Calculated properties

With PBE+D3(BJ), we obtain for V_Se⁰ (next to 1 Sn and 2 Ta) in Se4 Sn1 Ta1 in P2/m, No. 10 (24-atom simulation cell) a density of states within about 0.4 eV of the Fermi level of 0.356 states/eV per atom.
With AM05, we obtain for W_Nb (6-fold site) in B2 Nb3 in P4/mbm, No. 127 (1 of 18 replaced) a density of states within about 0.4 eV of the Fermi level of 0.305 states/eV per atom.
With DFT (PBE), we obtain for Mo1 Ta1 W14 in I-42m, No. 121 a density of states within about 0.4 eV of the Fermi level of 0.449 states/eV per atom and an energy of mixing from W7Mo and W7Ta in the P-4m2 structure of -5.475 meV/atom.
With DFT (LDA), we obtain for Co2 Ni1 S4 in I4_1/amd, No. 141 a density of states within about 0.4 eV of the Fermi level of 0.528 states/eV per atom.
Calculations on Fe_W in Al6 Ti1 W1 in P4/mmm, No. 123 (1 of 4 replaced) with DFT (r2SCAN) yield a density of states within about 0.4 eV of the Fermi level of 0.228 states/eV per atom, a spin polarisation near the Fermi level of 4.91 %, a net spin moment of the cell of 2.073 μB and a largest spin moment on one atom of 2.304 μB.
Calculations on As1 Cu3 P1 in Pmm2, No. 25 with DFT (PBE) yield a density of states within about 0.4 eV of the Fermi level of 0.528 states/eV per atom.
Calculations on Hf1 Re1 Ta1 in Imma, No. 74 with DFT (PBE) yield a density of states within about 0.4 eV of the Fermi level of 0.484 states/eV per atom.
Calculations on As_Si (next to 4 Ge, 1 Mo, 1 Si and 4 W) in Ge2 Mo1 Si4 W2 in Imm2, No. 44 (1 of 12 replaced) with DFT (r2SCAN) yield a density of states within about 0.4 eV of the Fermi level of 0.164 states/eV per atom.
Calculations on a freestanding sheet of Br1 C2 I1 La2 with DFT (r2SCAN) yield a density of states within about 0.4 eV of the Fermi level of 0.256 states/eV per atom.
With DFT (LDA), we obtain for Cu1 In1 O6 Sn2 in R3, No. 146 a density of states within about 0.4 eV of the Fermi level of 0.138 states/eV per atom.
With DFT (PBEsol), we obtain for C2 Ti1 W1 in P-6m2, No. 187 a density of states within about 0.4 eV of the Fermi level of 0.389 states/eV per atom.
With MS2, we obtain for Sr_Ca in Ca1 Pb2 Sn1 in P4/mmm, No. 123 (25% Sr doping) a density of states within about 0.4 eV of the Fermi level of 0.423 states/eV per atom.